Q: What does HSE06 ΔSCF on r2SCAN+rVV10 geometries give for an N atom (in C6H18N3Zr; bonded to 2 C and Zr) of the adsorbed product of the step O-H* + Zr(NMe2)4 → O-Zr(NMe2)3* + HNMe2 on hydroxyl-covered anatase TiO₂(001) with a terminal OH density of 4.7 × 10¹⁴ cm⁻² (adsorbed at an areal density of 0.78/nm²) (remark: not checked against measurements; the real surface's full reconstruction is left out; the product may have lower forms)?
A: The core-level N 1s binding-energy shift (relative to N bonded to 2 C and Zr in gaseous Zr(NMe2)4) is 0.19 eV.

Task: estimate the r2SCAN result for interstitial iodine diffusion in hexagonal tantalum(III) nitride (P6̄m2) (at rest I takes a site of N and pushes that atom out, at the highest saddle for diffusion within the (001) plane, I next to 4 N and 4 Ta, host N/Ta displaced off the lattice sites).
Answer: shortest I-N distance 2.19 Å, shortest I-Ta distance 2.38 Å, distance of I from the nearest ideal N site (a vacated one) 1.11 Å and distance of I from the nearest vacated Ta site 1.2 Å

Task: estimate the HSEsol result for S on As's site next to a vacancy of Ga in CuAu-I ordered InGaAs2 (P-4m2) (an ordered alloy, in its lowest form at each charge) (remark: not checked against measurements).
Answer: relaxation volume (charge 0) -16.1 Å³, slope of the formation energy with tensile biaxial strain in the (001) plane (charge 0) 32 meV/%, slope of the formation energy with tensile strain under uniaxial stress along [100] of the tetragonal cell (charge 0, minimum over orientations) -14 meV/% and slope of the formation energy with tensile strain under uniaxial stress along [100] of the tetragonal cell (charge 0, maximum over orientations) 45 meV/%

Q: What does r2SCAN give for the substitutional-interstitial Mn-O pair (Mn on the Cu site) in cubic copper (Fm3̄m) (supercell of 108 sites, pair distance 1.90 Å, 4 shared host neighbours, O with 5 neighbouring Cu)?
A: The magnetic moment of Mn is 3.84 μB and the magnetic moment of O is 0.05 μB.

Q: What does HSE06 give for a substitutional sulfur impurity complexed with a substitutional sulfur impurity in diamond cubic elemental silicon (charge +1, spin 1/2, about D3d symmetry, nucleus: Si with 4 Si at 2.35 to 2.36 Å, 4.51 Å from the atom with the most spin, mean of 6 alike) (remark: probably depends on the cell's size; sensitive to the k-mesh; the isotropic part lacks core polarization)?
A: The principal ²⁹Si hyperfine value (smallest in size) is -7.76 MHz, the principal ²⁹Si hyperfine value (middle in size) is -7.86 MHz and the principal ²⁹Si hyperfine value (largest in size) is -7.98 MHz.

Task: estimate the optB88-vdW//rev-vdW-DF2 result for the splitting of surface-bound NbCl₅ into adsorbed NbCl₄ and one chlorine adatom on the silicon-terminated (101̄2) face of NbSi₂ precovered with 16.9 niobium atoms per square nanometer (supercell area of 1.53 nm²) (remark: the same calculation in rev-vdW-DF2 missed its lab check on clean surfaces' barriers; the surface itself rearranges; counts from the reactant's rearranged layer; the top may be too high, as its layer is in a higher form than the reactant's; the layer is metastable; only an estimate, as no saddle converged).
Answer: energy of the transition state relative to the gas-phase reactant -6.64 eV

Task: estimate the RPBE result for Cr at the Σ13 (510)[001] symmetric tilt grain boundary in bcc Mo (Γ = 1/0.76 atoms/nm²) (remark: only its sign in r2SCAN was checked against measurements).
Answer: Rice-Wang change in the work of separation per solute atom (negative if embrittling) (solute at its most stable site on either fracture surface) -0.08 eV

Q: What does HSE06 give for Be on B's site next to Mg on B's site in BN (F-43m) (in its lowest form at each charge) (remark: the pair may not be bound; not checked against measurements)?
A: The relaxation volume (charge -2, Fermi level at the valence band top) is 13.2 Å³, the relaxation volume (charge -2, Fermi level at the conduction band bottom) is 12.2 Å³, the slope of the formation energy with tensile biaxial strain in the (001) plane (charge -2, Fermi level at the valence band top, minimum over orientations) is -538 meV/%, the slope of the formation energy with tensile biaxial strain in the (001) plane (charge -2, Fermi level at the valence band top, maximum over orientations) is -485 meV/%, the slope of the formation energy with tensile strain under uniaxial stress along [110] (charge -2, Fermi level at the valence band top, minimum over orientations) is -280 meV/% and the slope of the formation energy with tensile strain under uniaxial stress along [110] (charge -2, Fermi level at the valence band top, maximum over orientations) is -223 meV/%.

Task: estimate the PBEsol result for the band of the rock of CH2 bonded to C and Zn (mixed with the motion of the slab's own bonds; one mode per cell) at the reacting site after the step O-SiMe3* + ZnEt2 → O-ZnEt* + SiMe3Et (earlier: SiMe3(NMe2) binds at O-H and loses NMe2 as HNMe2) on alpha-cristobalite SiO₂ (101) surface carrying 4.9 × 10¹⁴ single silanols/cm² (1.6 nm² surface cell) (remark: such values missed their lab check in r2SCAN+rVV10; the product may have lower forms; less sure, as it couples to atoms that were held).
Answer: harmonic wavenumber 624 cm-1

Q: What does PBEsol give for a substrate-free layer, 1.1 nm thick, parallel to the (110) plane of cubic cobalt metal (Fm3̄m) (conduction along [001] at 300 K, 9 atomic planes thick) (remark: not checked against measurements; a lower magnetic state may have been missed)?
A: The ballistic conductance per width (Fermi level shifted by -0.2 eV) is 18.2 G₀/nm, the ballistic conductance per width (Fermi level shifted by -0.1 eV) is 19.9 G₀/nm, the ballistic conductance per width (Fermi level shifted by +0.1 eV) is 19.5 G₀/nm and the ballistic conductance per width (Fermi level shifted by +0.2 eV) is 19.2 G₀/nm.

Q: What does HSE06 give for a magnesium monovacancy complexed with a gallium substitutional on magnesium in rock-salt magnesium monoxide (charge 0, spin 1/2, about Cs symmetry, nucleus: O with 5 Mg at 2.00 to 2.05 Å, 3.05 Å from the atom with the most spin) (remark: HSE06, which gave the structure, may spread the hole too far)?
A: The principal ¹⁷O hyperfine value (smallest in size) is 2.53 MHz, the principal ¹⁷O hyperfine value (middle in size) is 2.54 MHz, the principal ¹⁷O hyperfine value (largest in size) is -15.5 MHz and the core-polarization part of the isotropic ¹⁷O hyperfine coupling is 4.90 MHz.

Task: estimate the r2SCAN result for hydrogen at an interstitial site complexed with an yttrium substitutional on zirconium in zircon (ZrSiO₄) (charge 0, C1 symmetry, local vibrational mode: the 2nd highest of 4, a bend or wag of H across its bond to O) (remark: the structure may be metastable in r2SCAN).
Answer: isotope shift of the harmonic wavenumber (¹⁸O in place of ¹⁶O at an O 0.99 Å from the defect's H) -3.3 cm-1

Q: What does r2SCAN on PBEsol geometries give for hafnium atoms randomly occupying tungsten lattice sites in cubic wolfram (Im3̄m) (3.0 defects per 100 lattice sites)?
A: The rough share of the projected density of states at the Fermi level (on W) is 97 % and the rough share of the projected density of states at the Fermi level (on Hf) is 3 %.

Task: estimate the ωB97M-V/C-PCM//B3LYP-D4 result for the wet-etch step in which aqueous HF₂⁻ breaks the Si-H bond of the silicon model cluster Si(SiH₃)₃-H (6 additional explicit water molecules, 1 M etchant, direct pathway without an adduct, not the lowest path found) (remark: this method missed its lab check).
Answer: Gibbs energy barrier at 25 °C (largest rise from the reactants or any minimum reached first) 118.8 kJ/mol

Task: estimate the r2SCAN+rVV10 result for orthorhombic Hf₀.₅Zr₀.₅O₂ (Pbcn, nonpolar) doped with 12.5 cation% Ta and 6.25 anion% N (unstressed, disorder represented by a single Hf₁₄Zr₁₄Ta₄O₆₀N₄ quasirandom cell).
Answer: effective coordination number of Ta 5.5, mean bond length of Ta 1.998 Å, effective coordination number of Hf 5.8, mean bond length of Hf 2.083 Å, effective coordination number of Zr 5.7 and mean bond length of Zr 2.098 Å

Task: estimate the r2SCAN with HSE06 band edges result for Fe on Li's site in ferroelectric LiNbO3 (R3c) (remark: less sure for a partly filled d or f shell; a lower state may be missing; an unsure finite-size correction; the carriers may be the host's own; a charge may not be stable; the host's gap is unsure; this method missed its lab check).
Answer: transition level above valence band (+7/+5) 0.49 eV and transition level below conduction band (+7/+5) 4.54 eV